{"formula": "symmetrically dimerized bare diamond(100)(2×1) surface", "case": "surface C atom (bonded to 3 C, and to C of the adsorbate; 0.1 Å above the adsorbate-free surface's top heavy atom) beside reacted Hf(NMe2)4 (split into C8H23HfN4 (on C) and H (on C)), areal coverage of 0.99 per square nanometer", "xc": "r2SCAN ΔSCF on r2SCAN+rVV10 geometries", "remark": "its lab check passed, but had no case like this; other products may be lower", "core-level C 1s binding energy (from the vacuum level of the adsorbate-free surface, calibrated to one measured line) [eV]": 290.73, "core-level C 1s binding-energy shift (relative to the substrate's own line) [eV]": -0.22, "initial-state part of the C 1s shift (relative to the substrate's own line) [eV]": -0.23, "final-state (screening) part of the C 1s shift (relative to the substrate's own line) [eV]": 0.01}
{"formula": "glassy SnO₂", "case": "reaction Sn-O + NH3 → Sn-NH2 + H-O of one molecule with one Sn-O bond, one scissile bond of 2.05 Å selected for a low-lying transition state, with 5 O around the target Sn and 3 Sn around the leaving O, whose other bonds are at 106° and 126° to it", "xc": "r2SCAN on r2SCAN+rVV10 geometries", "remark": "barely checked against measurements; a learned potential made the glass; other bonds change too; probably about 0.2 eV too low, to judge by coupled cluster on molecules; the search is unsure in glasses with a metal; the attacked bond doesn't fully break", "transition-state energy (relative to the free gas and the empty glass) [eV]": 0.46}
{"formula": "wet-etch step in which HF in water breaks the Ge-Si bond of the SiGe cluster model GeH₂F-SiH₃", "case": "3 additional explicit water molecules, 1 M etchant, direct pathway without adduct formation", "xc": "ωB97M-V/SMD//B3LYP-D4", "remark": "this method missed its lab check; the change with temperature is unreliable; ωB97M-V's barriers for Ge and SiGe are far above those from measured etch rates", "Gibbs energy barrier at 80 °C (largest rise from the reactants or any minimum reached first) [kJ/mol]": 167.6, "log10 of the Eyring rate per bond in s⁻¹ (80 °C, 1 mol/L of etchant)": -11.9}
{"formula": "glassy Al₃O₃N", "case": "reaction Al-O + HBr → Al-Br + H-O of one molecule with one Al-O bond, attack on Al bonded to 2 O and 2 N, at one 1.74 Å bond chosen for a low-energy TS, the leaving O linking 3 Al with angles of 90° and 124° to that bond", "xc": "r2SCAN+rVV10", "remark": "this method missed its lab check on reaction energies; a learned potential made the glass; other bonds change too; the search is unsure in glasses with a metal; the molecule falls apart with no barrier; the attacked bond doesn't fully break", "free energy of reaction (each gas at 1 bar, 25 °C) [eV]": 1.63, "free energy of reaction (each gas at 1 bar, 400 °C) [eV]": 2.22, "free energy of reaction (each gas at 1 bar, 900 °C) [eV]": 2.97}
{"formula": "HfZrO₄", "sg": "Pc, #7", "case": "La–Y defect pair (La_Hf–Y_Hf), polar orthorhombic phase, Hf and Zr in alternate (001) planes, charge -1, spin 1/2, about C1 symmetry, nucleus: Y with 8 O at 2.15 to 2.94 Å, part of the defect, 2.22 Å from the atom with the most spin", "xc": "PBEsol on HSE06 geometries", "remark": "this charge is never the stable one; the isotropic part lacks core polarization", "isotropic ⁸⁹Y hyperfine coupling a [MHz]": 5.12, "axial ⁸⁹Y hyperfine coupling b (A∥ = a + 2b) [MHz]": -0.54}
{"formula": "clean GaN(101̄0)", "case": "ordered monolayer of the thiol C11H22S (R-SH → RS* + H*, R = undec-10-enyl, H* on a surface anion), 2.43 molecules per square nanometre, with 2 in the computational cell", "xc": "rev-vdW-DF2", "remark": "this kind of calculation missed its lab check; such tilts were far too large", "mean tilt of the tails from the surface normal [degrees]": 66}
{"formula": "interstitial H in amorphous In-Ti oxide (In:Ti = 5:1)", "case": "155-atom sample no. 4", "xc": "DFT-r2SCAN", "remark": "a learned potential made the glass; the activation energy is too high, to judge by measurements on In-Ga-Zn oxides", "long-range migration barrier from the deepest site (charge +1) [eV]": 1.11}
{"formula": "low-density amorphous form of SiO₂", "case": "reaction Si-O + HCl → Si-Cl + H-O of one molecule with one Si-O bond, attack on Si bonded to 4 O, cleaving one typical 1.63 Å bond to O that bridges 2 Si at 127°", "xc": "PBE0-D3(BJ) on r2SCAN+rVV10 geometries", "remark": "not checked against measurements; the glass is a bond-switching model", "energy of the molecule beside the bond before it reacts (relative to the free gas and the empty glass) [eV]": -0.41}
{"formula": "amorphous Si₂₈B₂₄N₅₄C₈H₁₀ cell representing SiBCN with 8 at.% H", "case": "one NO molecule, at one cell's bottleneck, in a ring of 2 Si, 5 B, 2 C and 5 N atoms, centred 1.23 Å from the nearest atom of the undisturbed glass, closest contact O to H 1.81 Å", "xc": "r2SCAN+rVV10", "remark": "not checked against measurements; the glass is a bond-switching model; the search can miss sites where the gas takes an electron or reacts; for the intact gas, which may also react with the glass", "barrier to permeation (highest point of the easiest path through the glass, relative to the free gas) [eV]": 1.37, "barrier to diffusion (highest point of the easiest path through the glass, relative to the lowest site) [eV]": 1.80, "zero-point correction to the barrier to permeation [eV]": 0.06}
{"formula": "TaC", "sg": "Fm3̄m, #225", "case": "freestanding 2.9-nm-thick (100)-oriented thin film, 13-atomic-layer film with current flowing along [011] at 300 K", "xc": "PBEsol + non-self-consistent spin-orbit coupling on rescaled r2SCAN geometries", "remark": "not checked against measurements", "ballistic conductance per width [G₀/nm]": 37.4, "ballistic conductance per cross-sectional area [×10¹⁵ S/m²]": 1.00, "ratio to the bulk's ballistic conductance per area": 0.930, "ratio to the bulk's conductivity (at the same constant relaxation time)": 0.848}
{"formula": "the reaction NH3* + I* → NH2* + HI* on Al-terminated D023-ZrAl3(110)", "xc": "optB88-vdW//rev-vdW-DF2", "remark": "the same calculation in rev-vdW-DF2 missed its lab check", "activation barrier from the separately adsorbed reactants [eV]": 1.89}
{"formula": "In-Ga-Zn oxide (amorphous, 1:4:1 metal atomic ratio)", "case": "O atom (bonded to 1 In and 2 Ga; to 1 In and 3 Ga without the defect; 2.10 Å from the defect) at an O vacancy holding two H (charge 0; as two H on metals; the missing O was bonded to 1 In, 1 Ga and 2 Zn; nearest metals Zn at 1.9 Å, Zn at 2.0 Å, In at 2.2 Å, Ga at 2.3 Å and Ga at 3.6 Å)", "xc": "DFT-r2SCAN", "remark": "such values missed their lab check; a learned potential made the glass; includes a lasting rearrangement of the glass", "quadrupole coupling C_Q of ¹⁷O [MHz]": 5.65, "field-gradient asymmetry η": 0.58}
{"formula": "aqueous equilibrium [ScCl(H2O)5]²⁺ + Cl⁻ ⇌ [ScCl2(H2O)5]⁺", "xc": "ωB97M-V/C-PCM//B3LYP-D4 with no outer waters", "remark": "the same calculation in ωB97M-V/SMD missed its lab check", "log10 of the binding constant at 25 °C": 5.9}
{"formula": "an O vacancy holding one H in amorphous In-Ga-Mg oxide (In:Ga:Mg = 1:1:1)", "case": "charge 0, with H bonded to Ga at 1.61 Å, In at 2.15 Å, and 2.73 Å from the nearest O", "xc": "DFT-r2SCAN", "remark": "a learned potential made the glass", "Bader charge of H [e]": -0.46}
{"formula": "α-quartz GeO₂", "sg": "P3₁21, #152", "case": "Ti interstitial migration, path: the lowest for long-range travel along one line, charge +4", "xc": "DFT-PBEsol", "remark": "a rival form or path lies close; not checked against measurements", "lowest principal value of the saddle's elastic dipole less the ground state's orientation average (positive if it expands the crystal) [eV]": -4.7, "middle principal value of the saddle's elastic dipole less the ground state's orientation average (positive if it expands the crystal) [eV]": 1.4, "highest principal value of the saddle's elastic dipole less the ground state's orientation average (positive if it expands the crystal) [eV]": 3.6}
{"formula": "Au", "sg": "Fm-3m", "case": "Ca migration by the vacancy mechanism, on Au's site, paired with a vacancy of Au", "xc": "optB86b-vdW on r2SCAN geometries", "remark": "not checked against measurements", "migration barrier (in all three dimensions) [eV]": 0.47, "top of the highest hop in which the guest moves (above the lowest guest-vacancy pair) [eV]": 0.36, "solute-vacancy binding energy (positive if they attract) [eV]": 0.07}
{"formula": "GaP", "case": "S at an interstitial site (Sᵢ), lowest-energy structure on the migration pathway", "xc": "DFT-HSE06", "remark": "not checked against measurements", "relaxation volume (charge 0) [Å³]": 21.3}
{"formula": "adsorbed Mo atom on the Si-terminated Mo₃Si(110) surface precovered with 14.8 O atoms/nm²", "case": "simulation cell of 1.35 nm² in the surface plane", "xc": "rev-vdW-DF2", "remark": "the surface itself rearranges; the layer rearranges into a lower form than its reference; the layer has a lower arrangement that the search missed", "net Bader charge on the adsorbate [e]": 1.58, "work function change on adsorption [eV]": -0.15, "highest harmonic wavenumber of the adsorbate [cm-1]": 338}
{"formula": "ScF3(100) at its fivefold site", "case": "reaction Sc(dmae)3* → Sc vacancy + Sc(dmae)3(g) (dmae = 2-dimethylaminoethoxide) at a top Sc atom (originally bonded to 5 F), 1.62 nm² cell", "xc": "HSE06-D3(BJ)//r2SCAN+rVV10", "remark": "not checked against measurements; crowded by its periodic images; includes a rearrangement of the surface; the vacancy's form may be peculiar to r2SCAN+rVV10", "desorption energy of the etch product [eV]": 7.20}
{"formula": "[Rh(C₃H₂O₄)(H₂O)₄]+ (solvent: water)", "case": "octahedral, singlet, ligand bound by 2 carboxyl O; ligand, in any protonation state: malonate", "xc": "ωB97M-V/SMD//B3LYP-D4 with no outer waters", "intrinsic atomic orbital charge on Rh [e]": 1.39, "intrinsic atomic orbital charge on the malonate ligand [e]": -1.26, "mean intrinsic atomic orbital charge per water ligand [e]": 0.22, "intrinsic atomic orbital charge on the most positive H [e]": 0.451}
{"formula": "Si₂N₂O", "sg": "Cmc2₁, #36", "case": "P substitutional on Si (P_Si), total magnetic moment 0 μB for q = -1 and 1 μB for q = -2", "xc": "DD-r2SCAN", "remark": "it has rearranged away from the named sites; one charge is never the lowest (negative U)", "transition level above valence band (-1/-2) [eV]": 7.16, "transition level below conduction band (-1/-2) [eV]": 0.89}
{"formula": "pristine AlN(101̄0)", "case": "C atom (bonded to 2 H and 2 C; one of 2 alike) of intact adsorbed Ru(EtCp)2, areal coverage of 0.59 per square nanometer", "xc": "PBEsol ΔSCF on r2SCAN+rVV10 geometries", "remark": "its lab check passed, but had no case like this; partly dissociated, with a bond stretched by over 18%", "core-level C 1s binding energy (from the vacuum level of the adsorbate-free surface, calibrated to one measured line) [eV]": 290.32}
{"formula": "hydroxyl-terminated α-Al₂O₃(0001) at a bridging OH coverage of 15.3 nm⁻²", "case": "Al atom (in AlHO; bonded to O, and to 3 O of the surface) of the adsorbed product of the step (O)2AlMe* + H2O → (O)2Al(OH)* + CH4 (earlier: AlMe3 monomer binds at O-H and loses Me as CH4, then the grafted group loses Me as CH4 to another O-H), areal coverage of 0.73 per square nanometer", "xc": "r2SCAN+rVV10", "remark": "the product may have lower forms", "height above the adsorbate-free surface's top heavy atom [Å]": 0.6}
{"formula": "bare Rh(111)", "case": "band of the rock of CH3 bonded to N (the 3rd highest in wavenumber of 3 such; one mode per cell) at the reacting site after the step SiMe3(NMe2) → SiMe3* + NMe2*, 1.0 nm² cell", "xc": "r2SCAN+rVV10", "remark": "such values missed their lab check in r2SCAN+rVV10; the product may have lower forms", "harmonic wavenumber [cm-1]": 1064, "harmonic wavenumber with D in place of H [cm-1]": 820}
{"formula": "β-Ga2O3", "sg": "C2/m", "case": "Li on Ga's site next to N on O's site, charge +3, on the O site with 3 Ga at 1.84 to 1.94 Å and the Ga site with 4 O at 1.84 to 1.87 Å", "xc": "DFT-r2SCAN", "Bader charge of Ga (one atom 3.0 Å from the defect's centre) [e]": 1.93, "Bader charge of Ga (one atom 3.2 Å from the defect's centre) [e]": 1.99, "Bader charge of O (one atom 3.2 Å from the defect's centre) [e]": -1.29, "Bader charge of O (one atom 3.3 Å from the defect's centre) [e]": -1.31, "Bader charge of Ga (one atom 3.3 Å from the defect's centre) [e]": 1.98, "Bader charge of Ga (one atom 3.4 Å from the defect's centre) [e]": 1.90}
{"formula": "In-Ga-Zn oxide (amorphous, 3:2:1 metal atomic ratio)", "case": "O atom (bonded to 2 In and 1 Ga; 3.56 Å from the defect) at interstitial H (charge -1; as a hydroxyl; nearest metals In at 2.6 Å, In at 2.6 Å, Ga at 2.7 Å, In at 2.7 Å and Ga at 3.0 Å)", "xc": "DFT-r2SCAN", "remark": "such values missed their lab check; a learned potential made the glass; it may ionize in a larger cell; metals trap two of the electrons, and in HSE06 such forms are almost never as stable as charge +1", "quadrupole coupling C_Q of ¹⁷O [MHz]": 4.63, "field-gradient asymmetry η": 0.79}
{"formula": "clean Ir(111) surface", "case": "Ti atom (bonded to 4 Br, and to 4 Ir of the surface) of intact adsorbed TiBr4, areal coverage of 0.98 per square nanometer", "xc": "r2SCAN ΔSCF on r2SCAN+rVV10 geometries", "remark": "its lab check passed, but had no case like this; its calibration, in a metal, may not carry over; less sure for a transition metal in a compound", "core-level Ti 2p3/2 binding energy (from the Fermi level, calibrated to one measured line) [eV]": 455.11}
{"formula": "CH₃ at the mono-H-terminated Si(111) surface, one H per topmost Si", "case": "coverage 0.87 per nm², reacted: CH4 (with H from the surface, unbound)", "xc": "ωB97M-V//r2SCAN+rVV10", "remark": "not checked against measurements; other products may be lower", "reactive adsorption energy from the gas (negative if exothermic) [eV]": -1.29}
{"formula": "complex of Al(SiCl₃)(CH₃)Cl with SiCl₃CH₃ resulting from gas-phase silyl group transfer between Al(CH₃)₂Cl and Si₂Cl₆", "case": "S = 0", "xc": "ωB97X-D3(BJ)", "Al-C distance (bond that the reaction breaks) [Å]": 4.47, "Al-C Mayer bond order (bond that the reaction breaks)": 0.00, "Si-Si distance (bond that the reaction breaks) [Å]": 4.56, "Si-Si Mayer bond order (bond that the reaction breaks)": 0.00, "Al-Si distance (bond that the reaction forms) [Å]": 2.43, "Al-Si Mayer bond order (bond that the reaction forms)": 0.83}
{"formula": "HfSiO₄", "sg": "I4₁/amd, #141", "case": "Pt interstitial migration, path: the lowest for long-range travel along one line, charge 0", "xc": "DFT-PBEsol", "remark": "not checked against measurements", "migration barrier [eV]": 0.89, "migration volume (positive if pressure raises the barrier) [Å³]": 1.4, "slope of the migration barrier with tensile biaxial strain in the (001) plane [meV/%]": -57, "slope of the migration barrier with tensile strain under uniaxial stress along [100] (minimum over orientations) [meV/%]": -29, "slope of the migration barrier with tensile strain under uniaxial stress along [100] (maximum over orientations) [meV/%]": -25}
{"formula": "gaseous Cr(CO)4(N2)", "case": "name: tetracarbonyl(dinitrogen)chromium", "xc": "ωB97M-V//ωB97X-D3(BJ)", "Cr 3d share of the orbital emptied by vertical ionization [%]": 73, "O 2p share of the orbital emptied by vertical ionization [%]": 13, "C 2p share of the orbital emptied by vertical ionization [%]": 8, "root-mean-square radius of the orbital emptied by vertical ionization [Å]": 1.6}
{"formula": "amorphous HfO₂ with 6.7 F atoms/nm²", "case": "surface Hf atom (bonded to 5 O and F, and to O of the adsorbate; 3.3 Å below the adsorbate-free surface's top heavy atom) beside intact adsorbed acetylacetone (enol), areal coverage of 0.84 per square nanometer", "xc": "r2SCAN+rVV10", "remark": "one small patch, and a learned potential made the glass; the surface is metastable, as it has a lower form", "shortest bond length Hf-O [Å]": 1.99, "longest bond length Hf-O [Å]": 2.57, "bond length Hf-F [Å]": 2.11, "bond length Hf-O (to the adsorbate) [Å]": 2.29}